{"compound": "NiPd2Fe", "space_group": "P4/mmm", "method": "PBEsol", "min. optical phonon freq. at Γ (imag. as negative) [cm⁻¹]": 133.1}
{"compound": "Ag2 Pd5 Te1", "space_group": "No. 107", "system": "uniaxial [001] strain of +1.2%", "method": "SevenNet-0 (machine-learned potential)", "average volume per atom [Å³ per atom]": 17}
{"compound": "Pd8SbP2", "space_group": "C2/m", "system": "-0.75% biaxial strain in the (100) plane", "method": "r2SCAN", "density of states within about 0.4 eV of the Fermi energy [states/eV per atom]": 0.357, "strain-induced change in total energy [meV/atom]": 1.345, "average in-plane stress (tensile positive) [GPa]": -1.947}
{"compound": "Lu1 P1 Te1 Zn1", "space_group": "No. 166", "method": "rev-vdW-DF2", "density of states within about 0.2 eV of the Fermi energy [states/eV per atom]": 0.103}